First-principles data

Calculations on ilmenite-type CuVO3 [R-3] with r²SCAN+U yield a D_calc of 5.47 g/cm³.
With r²SCAN, we obtain for Cu6Mg4TaAsO12 [C2/m] a D_calc of 5.64 g/cm³, an energy relative to the most stable decomposition products of 17 meV/atom and a crystal binding energy relative to isolated atoms of 4.99 eV atom⁻¹.
Calculations on In2Se2S [I41md] with r²SCAN+rVV10 yield a D_calc of 4.23 g/cm³, an energy relative to the most stable decomposition products of 86 meV/atom and a crystal binding energy relative to isolated atoms of 3.38 eV atom⁻¹.
With r²SCAN, we obtain for La3SnN [R-3m] a D_calc of 6.78 g/cm³, an energy relative to the most stable decomposition products of 26 meV/atom, a crystal binding energy relative to isolated atoms of 5.09 eV atom⁻¹ and a total density of states (TDOS) at EF of 0.68 per eV per atom.
Calculations on MgVSiO4 [P4122] with r²SCAN+U yield a D_calc of 4.10 g/cm³ and an energy relative to the most stable decomposition products of 30 meV/atom.
Calculations on MoIr2 [C2/c] with r²SCAN yield a D_calc of 18.35 g/cm³, an energy relative to the most stable decomposition products of 6 meV/atom, a crystal binding energy relative to isolated atoms of 6.98 eV atom⁻¹ and a total density of states (TDOS) at EF of 0.53 per eV per atom.
Calculations on MgCrMoO4 [C2] with r²SCAN yield a D_calc of 5.15 g/cm³ and a crystal binding energy relative to isolated atoms of 5.53 eV atom⁻¹.
With r²SCAN, we obtain for Ni12In10SnBi3 [R3m] a D_calc of 8.68 g/cm³, an energy relative to the most stable decomposition products of 27 meV/atom, a crystal binding energy relative to isolated atoms of 3.62 eV atom⁻¹ and a total density of states (TDOS) at EF of 0.51 per eV per atom.
With r²SCAN, we obtain for CaCu2O4 [Fmmm] a D_calc of 4.37 g/cm³, an energy relative to the most stable decomposition products of 84 meV/atom and a crystal binding energy relative to isolated atoms of 4.45 eV atom⁻¹.
With r²SCAN, we obtain for Zn2Ge3O8 [Pmn21] a D_calc of 6.10 g/cm³, an energy relative to the most stable decomposition products of 59 meV/atom and a crystal binding energy relative to isolated atoms of 4.59 eV atom⁻¹. Experiment gives Zn2Ge3O8 (ordered spinel, P4332) a density of 5.72 g/cm³ (X-ray density).
Calculations on V3SbTe2 [Cmcm] with r²SCAN+D4 yield a D_calc of 6.68 g/cm³, an energy relative to the most stable decomposition products of 34 meV/atom and a total density of states (TDOS) at EF of 0.25 per eV per atom.
Calculations on zeta-Cu10Sb3 with r²SCAN yield a D_calc of 9.00 g/cm³, an energy relative to the most stable decomposition products of 85 meV/atom, a crystal binding energy relative to isolated atoms of 3.49 eV atom⁻¹ and a total density of states (TDOS) at EF of 0.21 per eV per atom.
With r²SCAN, we obtain for MgMnW3N5 [P63mc] a D_calc of 11.67 g/cm³, an energy relative to the most stable decomposition products of 72 meV/atom, a crystal binding energy relative to isolated atoms of 5.98 eV atom⁻¹ and a total density of states (TDOS) at EF of 0.14 per eV per atom.
Calculations on Tl4TiO4 [I-4] with r²SCAN+rVV10 yield a D_calc of 8.33 g/cm³, an energy relative to the most stable decomposition products of 74 meV/atom and a crystal binding energy relative to isolated atoms of 4.41 eV atom⁻¹.
With r²SCAN, we obtain for TiW3C4 [R3m] a D_calc of 12.99 g/cm³, an energy relative to the most stable decomposition products of 33 meV/atom, a crystal binding energy relative to isolated atoms of 7.74 eV atom⁻¹ and a total density of states (TDOS) at EF of 0.11 per eV per atom.
With r²SCAN+rVV10, we obtain for Cs2CaZrO4 [P2/c] a D_calc of 5.49 g/cm³, an energy relative to the most stable decomposition products of 89 meV/atom and a crystal binding energy relative to isolated atoms of 5.41 eV atom⁻¹.
With r²SCAN, we obtain for MnFeAl12 [Amm2] a D_calc of 3.47 g/cm³, an energy relative to the most stable decomposition products of 8 meV/atom, a crystal binding energy relative to isolated atoms of 3.77 eV atom⁻¹ and a total density of states (TDOS) at EF of 0.24 per eV per atom.
Calculations on BaLa24As23 [I4/mmm] with r²SCAN+rVV10 yield a D_calc of 6.84 g/cm³, an energy relative to the most stable decomposition products of 307 meV/atom, a crystal binding energy relative to isolated atoms of 5.08 eV atom⁻¹ and a total density of states (TDOS) at EF of 0.42 per eV per atom.
With r²SCAN+rVV10, we obtain for RbZr4Cl5 [P2/c] a D_calc of 4.18 g/cm³, an energy relative to the most stable decomposition products of 24 meV/atom, a crystal binding energy relative to isolated atoms of 4.83 eV atom⁻¹ and a total density of states (TDOS) at EF of 0.10 per eV per atom.
With r²SCAN+rVV10, we obtain for ordered HfTe0.5S1.5 [P-3m1] a D_calc of 6.43 g/cm³, an energy relative to the most stable decomposition products of 21 meV/atom and a crystal binding energy relative to isolated atoms of 5.76 eV atom⁻¹.
Calculations on ThTeSe [Pnma] with r²SCAN+rVV10 yield a D_calc of 8.66 g/cm³, an energy relative to the most stable decomposition products of -86 meV/atom and a crystal binding energy relative to isolated atoms of 5.67 eV atom⁻¹.
With r²SCAN, we obtain for Cu6Al19Se32 [P-4] a D_calc of 4.24 g/cm³, an energy relative to the most stable decomposition products of 0 meV/atom, a crystal binding energy relative to isolated atoms of 3.92 eV atom⁻¹ and a total density of states (TDOS) at EF of 0.25 per eV per atom.
Calculations on ordered Mg0.8Cd0.2S [I4/m] with r²SCAN yield a D_calc of 3.37 g/cm³, an energy relative to the most stable decomposition products of 30 meV/atom and a crystal binding energy relative to isolated atoms of 3.74 eV atom⁻¹.
Calculations on Cs6PtGa4S10 [C2/m] with r²SCAN yield a D_calc of 3.82 g/cm³, an energy relative to the most stable decomposition products of 21 meV/atom and a crystal binding energy relative to isolated atoms of 3.61 eV atom⁻¹.
Calculations on ZrNbRh6 [P63/mmc] with r²SCAN yield a D_calc of 11.25 g/cm³, an energy relative to the most stable decomposition products of 13 meV/atom, a crystal binding energy relative to isolated atoms of 6.24 eV atom⁻¹ and a total density of states (TDOS) at EF of 0.71 per eV per atom.
Calculations on LaTaO4 [C2/c] with r²SCAN yield a D_calc of 7.69 g/cm³, an energy relative to the most stable decomposition products of -50 meV/atom and a crystal binding energy relative to isolated atoms of 7.39 eV atom⁻¹.
Calculations on antiperovskite PtCu3N with r²SCAN yield a D_calc of 11.64 g/cm³, an energy relative to the most stable decomposition products of 252 meV/atom, a crystal binding energy relative to isolated atoms of 4.31 eV atom⁻¹ and a total density of states (TDOS) at EF of 0.25 per eV per atom.
Calculations on RbBa4O4 [P4/nmm] with r²SCAN yield a D_calc of 4.85 g/cm³, an energy relative to the most stable decomposition products of 67 meV/atom and a crystal binding energy relative to isolated atoms of 4.64 eV atom⁻¹.
With r²SCAN-L, we obtain for PbPt4Te3 [Pm] a D_calc of 11.70 g/cm³ and a total density of states (TDOS) at EF of 0.50 per eV per atom.
With r²SCAN+rVV10, we obtain for PtTe [P4/nmm] a D_calc of 11.91 g/cm³, a crystal binding energy relative to isolated atoms of 4.45 eV atom⁻¹ and a total density of states (TDOS) at EF of 0.557 per eV per atom.
Calculations on Hf2Ge8TaMoF32 [P-1] with r²SCAN+rVV10 yield a D_calc of 4.74 g/cm³, an energy relative to the most stable decomposition products of 50 meV/atom and a crystal binding energy relative to isolated atoms of 4.83 eV atom⁻¹.
Calculations on Zr4C2PCl2 [P63/mmc] with PBEsol yield a D_calc of 5.24 g/cm³, an energy relative to the most stable decomposition products of 12 meV/atom and a total density of states (TDOS) at EF of 0.33 per eV per atom.